Computed values

TaCuRb₂Te₄ (Fddd, No. 70) by HSE -> theoretical least direct gap 2.11 eV
(101)-oriented Al$_2$SeS$_2$ surface (No. 109) by r2SCAN+rVV10 (remark: may be polar) -> surface energy 0.73 J/m2
(102)-oriented dicalcium germanide surface (No. 62) by r²SCAN -> surface energy 0.82 J/m2
Na4Sn5O12 (P-1) by HSE -> theoretical least direct gap 3.26 eV, density 4.94 g/cm³, energy above competing phases 69 meV/atom
Ba$_3$Lu$_2$O$_6$ (No. 139) by r2SCANh -> static dielectric constant 22.7
alpha-zirconium (No. 194) by r²SCAN -> phonon-limited resistivity at 300 K along the best direction 37.97 μΩ cm
(11$\bar{2}$)-oriented Ca$_2$Si$_5$N$_8$ surface (No. 9) by r²SCAN (remark: may be polar) -> surface energy 2.13 J/m2
Zr$_3$In (No. 221) by r²SCAN -> density 7.25 g/cm³, energy above competing phases -43 meV/atom, cohesive energy 5.17 eV/atom, states at Fermi level 0.70 per eV per atom